Computed values

- MnCoSi2 (P21, monoclinic), (100) slab: r²SCAN r²SCAN adsorption energy of O -0.601 eV
- Fe3Ni3B2 (P21, monoclinic), (110) slab: r²SCAN r²SCAN adsorption energy of O -1.332 eV
- W3CoB3 (Cmcm, orthorhombic), (130) slab: r²SCAN r²SCAN adsorption energy of O -1.739 eV
- YIrGe2 (Immm, orthorhombic), (103) slab, slab: large: r²SCAN r²SCAN adsorption energy of O -1.556 eV
- hexagonal FeGe, (0001) slab: r²SCAN r²SCAN adsorption energy of O -0.14 eV
- LaAgSb2 (P4/nmm, tetragonal): r²SCAN (remark: −1.32 eV on another face) r²SCAN adsorption energy of O -0.513 eV
- HfGaGe (Cmcm), (131) surface, slab: large: r²SCAN r²SCAN adsorption energy of O -1.70 eV
- FeB-type MnB, (210) slab: r²SCAN r²SCAN adsorption energy of O -1.013 eV